DFT results

F6GaInMn (P312), neutral interstitial lithium, supercell of 27 atoms | GGA-PBEsol | total spin moment m_s of the cell 14 μ_B | largest single-site spin moment (m_max) 4.290 μ_B